Calculations on RuRhNi in I4mm with PET-OMat-S (machine-learned potential) yield a lowest zone-centre optic mode frequency (negative when imaginary) of 164.7 cm⁻¹.
Calculations on YB6 in Pm-3m with GGA-PBEsol yield a lowest zone-centre optic mode frequency (negative when imaginary) of 105.9 cm⁻¹.
Calculations on α-LiAlO2 (biaxial ε_∥ = +2%, (0001) plane) with SevenNet-0 (machine-learned potential) yield a lowest zone-centre optic mode frequency (negative when imaginary) of 207.2 cm⁻¹.
Calculations on InGaSe2 in P-3m1 with optB88-vdW (remark: doubtful: the result may have an error that comes from the set-up or the analysis) yield a lowest zone-centre optic mode frequency (negative when imaginary) of -56.56 cm⁻¹.
Calculations on PbZnSe2 in P3m1 with PET-MAD-S 1.6+D3(BJ) (machine-learned potential) yield a lowest zone-centre optic mode frequency (negative when imaginary) of 13.22 cm⁻¹.
With PET-OMat-S (machine-learned potential), we obtain for ScNbO4 in P-4m2 (at 6 GPa) a lowest zone-centre optic mode frequency (negative when imaginary) of -122.2 cm⁻¹.
With LDA, we obtain for InGaAlP3 in P3m1 a lowest zone-centre optic mode frequency (negative when imaginary) of 57.70 cm⁻¹.
With r²SCAN, we obtain for Ti2CSn MAX phase a lowest zone-centre optic mode frequency (negative when imaginary) of 70.57 cm⁻¹.
Calculations on nickeline (NiAs) (at 2.5 GPa) with GGA-PBEsol yield a lowest zone-centre optic mode frequency (negative when imaginary) of 133.9 cm⁻¹.
Calculations on In2PAs in P-4m2 with PET-OMat-S (machine-learned potential) yield a lowest zone-centre optic mode frequency (negative when imaginary) of 59.71 cm⁻¹.
Calculations on TiSn3Se8 in P-3m1 with MACE-MPA-0+D3(BJ) (machine-learned potential) yield a lowest zone-centre optic mode frequency (negative when imaginary) of 14.07 cm⁻¹.
Calculations on a two-dimensional (2D) nanosheet of CoCl2 (in-plane uniaxial ε = +1%, ⊥ shortest lattice translation) with MACE-MPA-0 (machine-learned potential) yield a lowest zone-centre optic mode frequency (negative when imaginary) of 143.3 cm⁻¹.
Calculations on HfSnO4 in Cmmm with PET-OMAD-S (machine-learned potential) yield a lowest zone-centre optic mode frequency (negative when imaginary) of 52.92 cm⁻¹.
With PET-OMAD-S+D3(BJ) (machine-learned potential), we obtain for InAlO3 in P63/mmc (at 3 GPa) a lowest zone-centre optic mode frequency (negative when imaginary) of 93.49 cm⁻¹.
With PET-OMat-S+D3(BJ) (machine-learned potential), we obtain for Cd3ZnS3Se in R3m a lowest zone-centre optic mode frequency (negative when imaginary) of 47.01 cm⁻¹.
With PET-OMAD-S (machine-learned potential), we obtain for PdPtSbSn in P3m1 a lowest zone-centre optic mode frequency (negative when imaginary) of 81.83 cm⁻¹.